When tetragonal MnNiAl (P4/nmm, No. 129) is calculated with HSE, the lowest optical phonon frequency at Γ (imaginary shown as negative) is 149.8 cm⁻¹.